DFT results

shorted metal-ferroelectric-metal structure of Pca2_1 Hf$_{0.5}$Zr$_{0.5}$O$_{2}$(001) with Mo(110) as top and bottom electrodes, 8 cation planes thick, ordered alloy, bcc Mo strained to fit the film, abrupt single-domain model, polarization counted from cubic fluorite, with 1/2 H added for each outermost cation at its top interface, polarized toward the top interface, at the interface that the polarization points away from
functional: r²SCAN+rVV10
remark: not checked against measurements
areal density of contacts from the film's Zr to the electrode's Mo: 13.9 per nm²
shortest length of contacts from the film's Zr to the electrode's Mo: 2.95 Å
mean length of contacts from the film's Zr to the electrode's Mo: 3.41 Å